Calculated properties

Formula, Symmetry, Method, Result
orthorhombic Al3Pd2Ac, Cmcm, DFT (r2SCAN), E_f -0.81 eV/atom
CdPd3O4, Pm-3n, DFT (r2SCAN), O p-orbital weight at the Fermi level E_F 18 %
hexagonal AcCl2F, P6_3/mmc, rev-vdW-DF2, atomic volume 25.7 Å3/atom
monoclinic AlFeSrO4, C2/m, r2SCAN+U+rVV10, ρ_calc 5.15 g/cm3; formation energy with respect to competing phases 143 meV per atom